Computed values

With r2SCAN ΔSCF on HSE06 geometries, we obtain for a Si atom (bonded to 1 O at 1.68 Å and 2 Si at 2.40 Å; 2.5 Å from the defect's centre; 1.3 Å into the Si from the interface) at a regular Si-Si bond with added H (charge -1; 1.2 Å into the Si from the interface) in a stack of nitrided SiO2 on Si(001) (remark: atoms' shifts narrowly missed their lab check; one small model of the interface; atoms move off their sites; the frozen core made Si's shifts 12% too large in test molecules) a core-level Si 2p binding-energy shift (relative to the mean line inside the Si without the defect) of 0.00 eV.